At the LDA level, CuTi2H2 (I4/mmm, no. 139) (remark: doubtful: it includes the strain energy of another functional's geometry) shows a ΔEf of -0.41 eV/atom.
According to optB88-vdW, Sn2Pb3SeTe4 (I4/mmm, no. 139) has a ΔEf of -0.42 eV/atom.
According to r2SCAN, Al3CuTi4 (R3m, no. 160) has a ΔEf of -0.12 eV/atom.
At the r²SCAN+SOC level, Rh5NbZr6 (Immm, no. 71) (remark: doubtful: it includes the strain energy of another functional's geometry) shows a ΔEf of -0.70 eV/atom.
According to PBEsol, VTl2Cl6 (Fm-3m, no. 225) has a ΔEf of -1.15 eV/atom.
According to PET-MAD-S 1.6 (machine-learned potential), SnTa8 (I4/mmm, no. 139) has a ΔEf of -0.02 eV/atom.
At the MACE-MPA-0 (machine-learned potential) level, LiSeAsS (Cm) shows a ΔEf of -0.61 eV/atom.
At the PET-OMAD-S (machine-learned potential) level, InNb2Ti2 (C2/m, no. 12) shows a ΔEf of -0.05 eV/atom.